Computed values

Crystal, Space group, System, Method, CBM depth below vacuum [eV]
tetragonal gadolinium orthoniobate (GdNbO4), I4_1/a, "(101) surface plane, film thickness 14.2 Å", DFT-r2SCAN, 1.54